Simulation summary

r2SCAN predicts that CsKHfMoN4 (space group P2_13) has an incompressibility of 61 GPa.
the Boltzmann equation for a metal (on r2SCAN's electron-phonon coupling, with PBEsol's spin-orbit correction) predicts that the La-Y-In-Bi compound LaYIn2Bi4 (space group Pm) (spin-orbit: if heavy) has a r2SCAN electron-phonon resistivity at 300 K, SOC-corrected where applicable of 44.13 μΩ cm, an intrinsic (phonon-limited) resistivity along the easy transport direction at 300 K of 30.33 μΩ cm, a ρ_max/ρ_min over crystal directions of 9.18, a conduction-electron mean free path at 300 K calculated with r2SCAN plus any correction for spin-orbit interaction of 7.8 nm, a Drude relaxation time at 300 K (r2SCAN, with any spin-orbit correction) of 10.3 fs and a ρ(300 K) for 8 nm × 8 nm wire (r2SCAN, SOC-corrected where applicable) of 61.5 μΩ cm.
a calculation of effective masses (r2SCAN on HSE06's structure, without spin-orbit coupling) predicts that PbHf3O8 (lead hafnium oxide) (space group P-4m2) has an electron DOS mass of 0.69 m_0, a density of states effective mass of holes m_dh of 3.39 m_0, an avg. m_h* of 2.36 m_0, a closest approach in energy of the next band to the lowest conduction band in the vicinity of the CBM of 2.75 eV, an electron effective mass in the lightest direction of 0.49 m_0 and a m*_e along the heaviest axis of 1.84 m_0.
r2SCAN's bands fitted to HSE06's (with spin-orbit coupling) gives CuAuWTe4 (copper gold tungsten telluride) (space group I222) (temperature: 600, bands: hse06, carriers: holes, doping: 19) a SOC-included HSE06 gap of the input bands of 0.94 eV.